MACE-MPA-0 (machine-learned potential) gives Nb_Ti in TaTi2Sc3N6 in C2/m, #12 (1/6 substitution) a substitution energy of 1.38 eV. HSE06 gives Zr_Ta (site 2 of 2) in NbTa2HfC4 in Pmm2, #25 (1/8 substitution) a substitution energy of -0.67 eV. rVV10 predicts that Pt_Sn in 4H-tin disulfide (1/8 substitution) has a substitution energy of -0.10 eV. r2SCAN+D3(BJ) predicts that Cd substituting for In in Ag4InBi in F-43m (1 in 4) (remark: doubtful: it includes the strain energy of another functional's geometry) has a substitution energy of 0.23 eV. PBEsol gives Ir_Ni (site 1 of 2) in ZnNi4O8 in R-3m, #166 (1/8 substitution) (remark: not the ground state; doubtful: the cells may differ in a second way, such as a distortion that only some of them made, so their differences needn't come from the stated change) a substitution energy of 0.75 eV. r2SCAN gives Cl substituting for F in rutile NiF2 in P42/mnm (1 in 16) a substitution energy of 2.55 eV. rVV10 predicts that Ge_Sn in SnPbS2 in R3m, #160 (1/7 substitution) has a substitution energy of 0.42 eV. MACE-MPA-0 (machine-learned potential) gives Hf_Ti in In2Cu4MnTi in P4/mmm, #123 (1/4 substitution) a substitution energy of -0.08 eV. MACE-MPA-0 (machine-learned potential) predicts that As substituting for S in RbEuS2 in R-3m (1 in 14) has a substitution energy of 2.16 eV. r2SCAN+rVV10 predicts that S_Se in Be2SeTe in I-42d, #122 (1/16 substitution) (remark: doubtful: it includes the strain energy of another functional's geometry) has a substitution energy of -0.50 eV. GAM gives Br_Te (next to 4 Cd) in Cd5MgS4Te2 in P3m1, #156 (1/8 substitution) (remark: doubtful: it includes the strain energy of another functional's geometry) a substitution energy of -0.47 eV. r2SCAN gives Zn substituting for Al in Ca3AuAl3Ge2 in P31m (1 in 9) a substitution energy of 0.07 eV. N12 gives Pb_Ga in Ga6Ge5 in R-3c, #167 (1/36 substitution) (remark: doubtful: it includes the strain energy of another functional's geometry) a substitution energy of 1.09 eV. r2SCAN predicts that Gd substituting for Pb in rock-salt PbTe in Fm-3m (1 in 16) (remark: doubtful) has a substitution energy of -2.07 eV. r2SCAN+SOC gives In_Ga in Ga2AuLa in R-3m, #166 (1/16 substitution) (remark: doubtful: it includes the strain energy of another functional's geometry) a substitution energy of 0.36 eV. PBEsol gives Bi_Cu in cupric oxide (CuO) in P4_2/mmc, #131 (1/16 substitution) a substitution energy of 0.23 eV.